Computed values

InGaO3(0001) covered by ZnGa2O4(111) by r2SCAN+rVV10 -> W_sep 2.54 J m-2, minimum distance across the interface d_min 1.81 angstrom, interface dipole Δ -0.92 eV
TaRu(101) covered by LaSe(100) by r2SCAN+rVV10 -> W_sep 1.96 J m-2, minimum distance across the interface d_min 2.74 angstrom, work function difference (film minus the substrate) -2.41 eV
Nb(110)/Ta2Si(101) interface by r2SCAN+rVV10 -> W_sep 4.50 J m-2, work of adhesion (limited to the metal's work of cohesion) 4.50 J m-2, contact angle θ 36 °, interfacial separation 1.90 angstrom
Y4C5(010) covered by PdHg(110) by r2SCAN+rVV10 -> W_sep 2.17 J m-2, minimum distance across the interface d_min 2.08 angstrom, work function difference (film minus the substrate) 1.39 eV
Ba2NF(0001) covered by ZrC(100) by r2SCAN+rVV10 (remark: this method failed a lab check: work of separation) -> W_sep 0.92 J m-2
cubic GeTe(111) covered by ScGe(010) by r2SCAN+rVV10 (remark: this method failed a lab check: work of separation) -> W_sep 1.17 J m-2
Pd(001) on Ca-ended CaSnO3(010) (orthorhombic perovskite structure) by r2SCAN+rVV10 (remark: this method failed a lab check: a work of adhesion's change between two substrates) -> W_sep 1.24 J m-2, work of adhesion (limited to the metal's work of cohesion) 1.24 J m-2, contact angle θ 114 °
Au(001)/VSi-terminated V3Si(001) interface by r2SCAN+rVV10 -> W_sep 3.33 J m-2, work of adhesion (limited to the metal's work of cohesion) 2.79 J m-2, contact angle θ 0 °, interfacial separation 2.06 angstrom
Cu(001) on C-ended WC(0001) (tungsten carbide structure) by r2SCAN+rVV10 -> W_sep 4.81 J m-2, work of adhesion (limited to the metal's work of cohesion) 4.04 J m-2, contact angle θ 0 °, interfacial separation 1.34 angstrom; vs measured: Cu on WC: work of adhesion 2.5 J/m² (1373 K, liquid metal, nonreactive, contact angle)
YSi(111) covered by Nb3Si2(100) by r2SCAN+rVV10 -> W_sep 2.77 J m-2, minimum distance across the interface d_min 2.41 angstrom, work function difference (film minus the substrate) -0.23 eV
Co2MnSi(110) covered by Zr5Te4(100) by r2SCAN+rVV10 -> W_sep 1.72 J m-2, minimum distance across the interface d_min 2.43 angstrom, work function difference (film minus the substrate) -1.23 eV
Ta(110)/Ti5Si3(10−10) interface by r2SCAN+rVV10 -> W_sep 4.37 J m-2, work of adhesion (limited to the metal's work of cohesion) 4.37 J m-2, contact angle θ 58 °, interfacial separation 1.97 angstrom